Relaxed structures from a DFT study of interstitial Cl at the 90° Shockley partial in Ge (Fd-3m)

They can include metastable forms and reference structures, such as a clean host or a free molecule. Learned potentials proposed many of the starting structures, and made any amorphous part.

The defect in the dipole's cell (ClGe576, charge -1), relaxed in r2SCAN:
577
Lattice="19.6666 -19.7399 -0.006 21.9507 19.7399 -0.0039 0 0 16.0607" pbc="T T T"
Ge 17.175 -13.583 0.026
Ge 24.109 -13.555 0.038
Ge 19.488 -12.752 0.027
Ge 26.373 -12.679 0.037
Ge 12.443 -10.314 0.018
Ge 19.452 -10.29 -0.006
Ge 26.339 -10.245 -0.002
Ge 21.762 -9.456 -0.007
Ge 7.799 -6.952 0.039
Ge 10.131 -6.052 0.038
Ge 39.785 -0.427 0.038
Ge 34.383 6.913 0.014
Ge 27.406 9.453 0
Ge 29.746 10.285 0.014
Ge 15.834 12.736 0.007
Ge 22.724 12.734 0.015
Ge 25.035 13.56 0.03
Ge 20.329 16.84 0.035
Ge 21.948 -16.859 0.074
Ge 17.271 -16.045 0.063
Ge 10.124 -3.527 0.063
Ge 5.295 -2.872 0.093
Ge 36.908 2.832 0.058
Ge 9.04 3.035 0.116
Ge 4.548 3.731 0.089
Ge 24.943 16.021 0.061
Ge 4.972 -0.41 0.243
Ge 2.628 0.422 0.154
Ge 9.496 0.656 0.537
Ge 11.863 0.673 1.497
Ge 16.426 -0.42 1.787
Ge 20.742 -3.718 1.936
Ge 13.722 -3.639 1.903
Ge 16.12 -2.872 1.909
Ge 23.069 -2.874 1.945
Ge 29.819 -0.458 1.927
Ge 23.298 -0.414 1.914
Ge 18.778 0.41 1.868
Ge 25.624 0.426 1.92
Ge 19.079 2.862 1.914
Ge 12.303 3.056 1.872
Ge 21.412 3.7 1.937
Ge 14.614 3.761 1.893
Ge 14.673 6.202 1.934
Ge 20.664 -13.569 2.037
Ge 15.932 -12.828 2.023
Ge 22.955 -12.732 2.039
Ge 15.933 -10.333 1.998
Ge 22.913 -10.277 2.004
Ge 29.784 -10.2 1.958
Ge 18.268 -9.494 1.994
Ge 11.278 -9.442 2.025
Ge 25.203 -9.426 2.001
Ge 32.11 -7.054 1.967
Ge 18.308 -7.02 1.962
Ge 25.217 -6.981 1.975
Ge 11.299 -6.929 2.033
Ge 20.637 -6.184 1.964
Ge 27.514 -6.161 1.963
Ge 13.655 -6.128 1.956
Ge 34.363 -6.119 1.995
Ge 27.579 -3.717 1.956
Ge 34.299 -3.639 2.019
Ge 36.666 -3.058 2.029
Ge 29.88 -2.935 1.964
Ge 32.083 0.401 2.009
Ge 32.993 2.755 2.011
Ge 26.013 2.869 1.955
Ge 35.51 3.471 2.035
Ge 28.411 3.647 1.968
Ge 35.54 6.011 2.024
Ge 28.513 6.126 1.99
Ge 21.533 6.161 1.961
Ge 30.878 6.912 2.013
Ge 16.973 7.005 1.951
Ge 23.863 6.99 1.976
Ge 10.125 7.123 1.951
Ge 30.905 9.42 2.022
Ge 16.997 9.453 1.977
Ge 23.906 9.454 1.998
Ge 12.445 10.267 1.964
Ge 19.298 10.27 1.989
Ge 26.234 10.276 2.011
Ge 19.271 12.721 2.013
Ge 26.219 12.748 2.036
Ge 21.563 13.555 2.027
Ge 18.491 -16.866 2.062
Ge 20.779 -16.026 2.072
Ge 6.593 -6.15 2.052
Ge 6.522 -3.675 2.088
Ge 8.837 -2.772 2.108
Ge 36.887 -0.639 2.079
Ge 1.522 -0.427 2.15
Ge 40.799 0.412 2.106
Ge 5.698 2.899 2.107
Ge 7.915 3.837 2.111
Ge 7.856 6.27 2.054
Ge 21.473 16.011 2.055
Ge 23.76 16.847 2.075
Cl 34.766 -0.046 2.242
Ge 6.08 0.447 2.273
Ge 8.45 -0.327 2.472
Ge 12.922 -0.313 3.583
Ge 15.315 0.424 3.769
Ge 17.265 -3.712 3.926
Ge 19.62 -2.885 3.942
Ge 12.557 -2.766 3.901
Ge 19.882 -0.427 3.893
Ge 22.22 0.421 3.933
Ge 15.658 2.872 3.894
Ge 17.975 3.696 3.924
Ge 11.255 3.943 3.904
Ge 11.26 6.346 3.946
Ge 13.575 7.049 3.947
Ge 17.265 -16.049 4.045
Ge 17.17 -13.588 4.031
Ge 19.483 -12.755 4.034
Ge 26.373 -12.682 4.05
Ge 12.441 -10.317 4.026
Ge 19.448 -10.294 4.006
Ge 26.337 -10.248 4.01
Ge 14.778 -9.476 4.001
Ge 21.758 -9.459 4.005
Ge 28.626 -9.43 3.968
Ge 14.813 -6.986 3.967
Ge 21.783 -7.001 3.978
Ge 28.622 -7.012 3.964
Ge 30.935 -6.296 3.953
Ge 17.163 -6.181 3.964
Ge 24.089 -6.16 3.98
Ge 30.932 -3.892 3.954
Ge 24.176 -3.706 3.959
Ge 26.483 -2.881 3.964
Ge 26.618 -0.422 3.972
Ge 28.913 0.36 3.999
Ge 29.507 2.784 4.012
Ge 36.903 2.817 4.026
Ge 22.532 2.874 3.951
Ge 24.887 3.706 3.971
Ge 18.083 6.157 3.955
Ge 25.011 6.17 3.987
Ge 34.378 6.908 4.029
Ge 20.398 6.984 3.972
Ge 27.363 6.976 4.003
Ge 20.437 9.441 3.996
Ge 13.578 9.469 3.97
Ge 27.405 9.456 4.02
Ge 15.862 10.297 3.976
Ge 22.748 10.272 4.009
Ge 29.746 10.285 4.034
Ge 15.831 12.741 3.996
Ge 22.725 12.732 4.034
Ge 18.134 13.515 4.045
Ge 25.036 13.558 4.048
Ge 21.95 -16.86 4.086
Ge 24.109 -13.557 4.051
Ge 7.8 -6.952 4.055
Ge 10.131 -6.052 4.053
Ge 10.124 -3.528 4.079
Ge 5.297 -2.872 4.106
Ge 33.135 -2.929 4.07
Ge 9.039 3.035 4.131
Ge 31.958 3.553 4.093
Ge 4.548 3.73 4.102
Ge 32.022 6.061 4.054
Ge 18.072 15.948 4.09
Ge 24.946 16.019 4.08
Ge 20.327 16.84 4.078
Ge 39.783 -0.429 4.169
Ge 2.634 0.422 4.164
Ge 37.461 0.394 4.201
Ge 4.977 -0.41 4.251
Ge 32.458 -0.581 4.385
Ge 9.496 0.657 4.553
Ge 11.86 0.674 5.512
Ge 30.279 -0.662 5.725
Ge 16.428 -0.419 5.806
Ge 13.723 -3.639 5.918
Ge 16.12 -2.871 5.926
Ge 18.781 0.409 5.893
Ge 19.079 2.862 5.933
Ge 12.301 3.056 5.887
Ge 14.611 3.763 5.908
Ge 13.666 -13.61 6.038
Ge 20.663 -13.566 6.048
Ge 15.989 -12.762 6.036
Ge 15.964 -10.288 6.012
Ge 22.911 -10.28 6.017
Ge 29.773 -10.208 5.973
Ge 18.292 -9.466 6.009
Ge 11.282 -9.442 6.04
Ge 25.2 -9.435 6.014
Ge 32.077 -7.063 5.969
Ge 18.323 -7.001 5.978
Ge 25.216 -6.994 5.988
Ge 11.302 -6.929 6.047
Ge 20.65 -6.171 5.983
Ge 27.513 -6.188 5.974
Ge 34.353 -6.223 6.008
Ge 13.657 -6.128 5.971
Ge 27.558 -3.756 5.969
Ge 34.297 -3.792 6.033
Ge 20.753 -3.709 5.957
Ge 29.862 -3.049 5.956
Ge 23.081 -2.868 5.971
Ge 23.303 -0.411 5.964
Ge 25.627 0.431 6.001
Ge 26.014 2.874 5.991
Ge 21.412 3.7 5.961
Ge 28.408 3.664 6.022
Ge 35.699 3.653 6.042
Ge 28.511 6.138 6.021
Ge 14.671 6.204 5.95
Ge 21.533 6.161 5.981
Ge 16.969 7.011 5.96
Ge 23.862 6.99 5.999
Ge 10.119 7.116 5.966
Ge 30.905 9.434 6.049
Ge 16.993 9.459 5.982
Ge 23.906 9.454 6.018
Ge 12.428 10.26 5.974
Ge 19.299 10.26 6.01
Ge 26.235 10.274 6.033
Ge 19.278 12.705 6.044
Ge 21.566 13.552 6.046
Ge 18.487 -16.859 6.067
Ge 20.776 -16.021 6.08
Ge 22.955 -12.733 6.051
Ge 6.593 -6.149 6.069
Ge 6.521 -3.674 6.104
Ge 36.54 -2.915 6.05
Ge 8.837 -2.772 6.123
Ge 36.165 -0.464 6.108
Ge 33.361 2.793 6.057
Ge 5.695 2.897 6.122
Ge 7.912 3.834 6.127
Ge 7.851 6.266 6.07
Ge 30.874 6.934 6.057
Ge 26.22 12.746 6.055
Ge 21.481 16.006 6.079
Ge 23.767 16.847 6.095
Ge 1.568 -0.424 6.177
Ge 33.756 0.343 6.223
Ge 40.873 0.434 6.151
Ge 6.074 0.445 6.289
Ge 8.447 -0.326 6.486
Ge 12.919 -0.314 7.596
Ge 15.307 0.425 7.782
Ge 17.268 -3.707 7.943
Ge 12.557 -2.767 7.915
Ge 19.887 -0.423 7.922
Ge 26.892 -0.41 7.915
Ge 29.329 0.289 7.869
Ge 15.653 2.873 7.909
Ge 17.967 3.701 7.936
Ge 11.253 3.942 7.92
Ge 17.19 -13.567 8.048
Ge 12.453 -10.299 8.044
Ge 19.462 -10.279 8.022
Ge 26.34 -10.244 8.027
Ge 14.79 -9.46 8.017
Ge 21.772 -9.447 8.021
Ge 28.629 -9.424 7.987
Ge 14.819 -6.975 7.984
Ge 21.802 -6.987 7.993
Ge 28.631 -7.004 7.985
Ge 30.947 -6.291 7.98
Ge 17.169 -6.173 7.981
Ge 24.112 -6.145 7.994
Ge 30.958 -3.888 7.973
Ge 24.215 -3.687 7.977
Ge 19.624 -2.88 7.96
Ge 26.533 -2.855 7.975
Ge 22.23 0.42 7.972
Ge 29.64 2.762 7.976
Ge 22.536 2.873 7.974
Ge 24.893 3.704 8.001
Ge 18.078 6.161 7.966
Ge 25.012 6.169 8.01
Ge 11.258 6.345 7.961
Ge 34.409 6.936 8.046
Ge 20.393 6.983 7.989
Ge 27.365 6.972 8.032
Ge 13.57 7.053 7.962
Ge 20.435 9.439 8.015
Ge 13.572 9.474 7.983
Ge 27.407 9.454 8.043
Ge 15.866 10.276 7.996
Ge 22.745 10.275 8.025
Ge 15.836 12.709 8.017
Ge 18.115 13.553 8.034
Ge 21.946 -16.857 8.1
Ge 17.298 -16.029 8.07
Ge 24.108 -13.554 8.066
Ge 19.499 -12.741 8.051
Ge 26.373 -12.679 8.066
Ge 7.8 -6.947 8.073
Ge 10.133 -6.052 8.068
Ge 10.125 -3.527 8.092
Ge 33.202 -2.999 8.063
Ge 5.298 -2.869 8.124
Ge 39.697 -0.425 8.094
Ge 37.355 0.408 8.064
Ge 36.945 2.864 8.057
Ge 9.037 3.035 8.147
Ge 32.09 3.527 8.056
Ge 4.546 3.733 8.117
Ge 32.07 6.045 8.051
Ge 29.745 10.293 8.056
Ge 22.725 12.734 8.051
Ge 25.035 13.561 8.064
Ge 18.031 16.003 8.059
Ge 24.947 16.021 8.097
Ge 20.301 16.849 8.072
Ge 2.647 0.427 8.195
Ge 4.985 -0.407 8.278
Ge 32.809 -0.6 8.362
Ge 9.497 0.657 8.567
Ge 11.861 0.673 9.526
Ge 30.541 -0.608 9.837
Ge 16.414 -0.418 9.819
Ge 13.721 -3.637 9.934
Ge 16.118 -2.87 9.941
Ge 23.418 -0.413 9.948
Ge 18.76 0.416 9.902
Ge 19.069 2.868 9.946
Ge 12.301 3.056 9.902
Ge 14.609 3.765 9.924
Ge 15.975 -10.274 10.028
Ge 22.922 -10.269 10.034
Ge 29.774 -10.209 9.991
Ge 18.302 -9.455 10.025
Ge 25.212 -9.418 10.031
Ge 32.081 -7.061 9.999
Ge 18.333 -6.991 9.993
Ge 25.239 -6.97 10.006
Ge 20.662 -6.163 9.996
Ge 34.367 -6.244 10.028
Ge 13.657 -6.124 9.987
Ge 27.539 -6.146 9.993
Ge 20.769 -3.701 9.969
Ge 27.619 -3.7 9.988
Ge 29.948 -2.987 9.985
Ge 23.103 -2.861 9.98
Ge 25.805 0.4 9.966
Ge 26.072 2.856 9.987
Ge 28.486 3.604 10.006
Ge 21.402 3.703 9.97
Ge 28.542 6.098 10.023
Ge 14.668 6.207 9.966
Ge 21.528 6.16 9.993
Ge 16.97 7.004 9.979
Ge 23.855 6.996 10.009
Ge 10.119 7.116 9.982
Ge 16.995 9.448 10.003
Ge 23.903 9.458 10.03
Ge 12.428 10.262 9.995
Ge 19.291 10.276 10.018
Ge 26.231 10.282 10.044
Ge 19.261 12.729 10.04
Ge 18.492 -16.858 10.087
Ge 20.78 -16.02 10.1
Ge 13.688 -13.587 10.059
Ge 20.668 -13.562 10.066
Ge 16.007 -12.745 10.053
Ge 22.96 -12.726 10.068
Ge 11.287 -9.436 10.055
Ge 11.302 -6.926 10.064
Ge 6.592 -6.142 10.083
Ge 34.315 -3.822 10.058
Ge 6.524 -3.67 10.118
Ge 36.551 -2.908 10.06
Ge 8.84 -2.772 10.139
Ge 36.346 -0.44 10.102
Ge 40.786 0.419 10.116
Ge 33.423 2.772 10.059
Ge 5.693 2.898 10.138
Ge 35.725 3.683 10.065
Ge 7.911 3.835 10.143
Ge 7.85 6.267 10.086
Ge 30.899 6.917 10.051
Ge 30.914 9.425 10.055
Ge 26.221 12.752 10.067
Ge 21.556 13.561 10.055
Ge 21.463 16.017 10.08
Ge 23.752 16.851 10.102
Ge 1.512 -0.422 10.169
Ge 34.04 0.358 10.192
Ge 6.09 0.449 10.306
Ge 8.457 -0.326 10.504
Ge 12.914 -0.312 11.614
Ge 15.304 0.426 11.799
Ge 12.555 -2.766 11.932
Ge 19.896 -0.422 11.902
Ge 22.244 0.419 11.925
Ge 15.652 2.874 11.924
Ge 11.254 3.942 11.936
Ge 19.464 -10.277 12.038
Ge 26.343 -10.24 12.043
Ge 14.793 -9.457 12.032
Ge 21.774 -9.445 12.037
Ge 28.632 -9.416 12.002
Ge 14.821 -6.973 11.999
Ge 21.806 -6.985 12.008
Ge 28.638 -6.994 12.002
Ge 30.951 -6.266 12.006
Ge 17.171 -6.171 11.994
Ge 24.116 -6.141 12.011
Ge 30.993 -3.858 12.012
Ge 17.27 -3.704 11.954
Ge 24.227 -3.683 11.988
Ge 19.626 -2.878 11.966
Ge 26.541 -2.833 11.991
Ge 26.951 -0.395 11.989
Ge 29.457 0.263 11.99
Ge 29.668 2.754 12.02
Ge 22.541 2.873 11.967
Ge 32.104 3.528 12.045
Ge 17.967 3.702 11.955
Ge 24.898 3.702 11.976
Ge 18.077 6.162 11.988
Ge 25.013 6.167 12.006
Ge 11.257 6.345 11.977
Ge 20.393 6.984 11.998
Ge 27.367 6.971 12.014
Ge 13.57 7.054 11.98
Ge 20.435 9.439 12.018
Ge 13.571 9.475 12.003
Ge 27.407 9.454 12.041
Ge 15.869 10.269 12.017
Ge 22.744 10.276 12.037
Ge 15.841 12.699 12.04
Ge 18.117 13.552 12.049
Ge 21.944 -16.856 12.119
Ge 17.301 -16.027 12.092
Ge 17.193 -13.565 12.068
Ge 24.109 -13.552 12.084
Ge 19.502 -12.739 12.069
Ge 26.374 -12.675 12.082
Ge 12.457 -10.294 12.061
Ge 7.799 -6.945 12.082
Ge 10.132 -6.052 12.085
Ge 10.124 -3.528 12.11
Ge 5.296 -2.87 12.134
Ge 33.233 -2.948 12.053
Ge 32.771 -0.535 12.056
Ge 39.72 -0.422 12.135
Ge 37.39 0.408 12.128
Ge 36.95 2.863 12.083
Ge 4.544 3.734 12.135
Ge 32.082 6.045 12.051
Ge 34.415 6.943 12.061
Ge 29.744 10.296 12.055
Ge 22.724 12.736 12.057
Ge 25.034 13.563 12.075
Ge 18.033 16.003 12.071
Ge 24.945 16.023 12.102
Ge 20.304 16.85 12.092
Ge 2.637 0.426 12.178
Ge 9.037 3.035 12.162
Ge 4.978 -0.407 12.275
Ge 9.495 0.657 12.587
Ge 11.858 0.674 13.546
Ge 16.428 -0.418 13.827
Ge 13.723 -3.638 13.949
Ge 23.328 -0.41 13.939
Ge 18.782 0.41 13.903
Ge 25.663 0.422 13.912
Ge 12.301 3.056 13.919
Ge 14.611 3.763 13.94
Ge 15.97 -10.281 14.045
Ge 29.774 -10.206 14.006
Ge 18.296 -9.461 14.04
Ge 25.206 -9.426 14.048
Ge 32.077 -7.053 14.021
Ge 18.327 -6.996 14.007
Ge 25.228 -6.982 14.023
Ge 20.654 -6.168 14.009
Ge 27.526 -6.165 14.011
Ge 34.364 -6.237 14.041
Ge 13.657 -6.126 14.003
Ge 20.759 -3.706 13.978
Ge 27.586 -3.727 13.998
Ge 29.902 -3.021 14.023
Ge 16.12 -2.87 13.954
Ge 23.089 -2.865 13.985
Ge 33.941 0.368 14.015
Ge 19.08 2.864 13.956
Ge 26.027 2.867 13.982
Ge 21.413 3.701 13.976
Ge 28.424 3.651 13.975
Ge 28.518 6.129 14.018
Ge 14.671 6.204 13.98
Ge 21.533 6.162 14.004
Ge 30.877 6.939 14.031
Ge 16.969 7.01 14.001
Ge 23.863 6.99 14.017
Ge 10.119 7.118 13.997
Ge 16.993 9.457 14.029
Ge 23.905 9.455 14.041
Ge 12.427 10.268 14.014
Ge 19.299 10.26 14.026
Ge 19.278 12.705 14.038
Ge 18.485 -16.858 14.113
Ge 20.775 -16.019 14.123
Ge 13.679 -13.596 14.078
Ge 20.665 -13.564 14.085
Ge 15.999 -12.753 14.071
Ge 22.957 -12.729 14.086
Ge 22.916 -10.274 14.051
Ge 11.283 -9.44 14.071
Ge 11.302 -6.928 14.08
Ge 6.591 -6.148 14.097
Ge 34.31 -3.815 14.05
Ge 6.519 -3.673 14.133
Ge 36.55 -2.925 14.077
Ge 36.267 -0.465 14.109
Ge 40.865 0.432 14.112
Ge 33.395 2.793 14.059
Ge 35.715 3.672 14.087
Ge 7.851 6.267 14.101
Ge 30.906 9.438 14.056
Ge 26.235 10.274 14.054
Ge 26.218 12.747 14.079
Ge 21.565 13.555 14.067
Ge 21.479 16.009 14.086
Ge 23.765 16.849 14.113
Ge 8.835 -2.772 14.154
Ge 30.454 -0.646 14.163
Ge 1.562 -0.422 14.178
Ge 5.694 2.898 14.152
Ge 7.912 3.834 14.157
Ge 6.068 0.445 14.319
Ge 8.442 -0.327 14.518
Ge 12.924 -0.313 15.627
Ge 32.557 -0.585 15.751
Ge 15.316 0.424 15.81
Ge 12.557 -2.766 15.946
Ge 19.883 -0.426 15.926
Ge 26.671 -0.414 15.946
Ge 28.99 0.356 15.873
Ge 15.658 2.872 15.938
Ge 14.78 -9.473 16.048
Ge 28.627 -9.424 16.019
Ge 14.814 -6.984 16.016
Ge 21.788 -6.997 16.023
Ge 28.627 -7.004 16.021
Ge 30.94 -6.287 16.04
Ge 17.164 -6.18 16.009
Ge 24.095 -6.154 16.024
Ge 30.942 -3.881 16.041
Ge 17.265 -3.711 15.969
Ge 24.189 -3.7 16.003
Ge 19.62 -2.884 15.981
Ge 26.498 -2.871 16
Ge 33.162 -2.946 16.014
Ge 22.221 0.42 15.951
Ge 37.471 0.408 16.038
Ge 29.525 2.788 15.992
Ge 22.535 2.873 15.986
Ge 31.968 3.567 15.987
Ge 17.975 3.697 15.967
Ge 24.892 3.703 15.996
Ge 11.255 3.943 15.951
Ge 32.026 6.071 16.035
Ge 18.083 6.157 16.001
Ge 25.013 6.168 16.025
Ge 11.26 6.347 15.991
Ge 20.397 6.985 16.015
Ge 27.366 6.971 16.036
Ge 13.574 7.051 15.993
Ge 20.436 9.443 16.039
Ge 13.577 9.472 16.014
Ge 15.863 10.294 16.042
Ge 18.137 13.511 16.044
Ge 18.079 15.942 16.046
Ge 22.748 10.273 16.052
